Computed values

Crystal, Symmetry, System, Functional, Remark, ΔE (vs. I41/a phase) [meV atom⁻¹]
Cu2ZnO4, I41/amd, -, PBEsol+D3(BJ), doubtful: it includes the strain energy of another functional's geometry, 14.46
mercury tungstate, "Cmcm, orthorhombic", -, HSE, doubtful: two programs disagree under PBEsol, 6.63
scheelite-type barium tungstate, -, initially C2/c, r2SCAN50, doubtful: it includes the strain energy of another functional's geometry, -0.010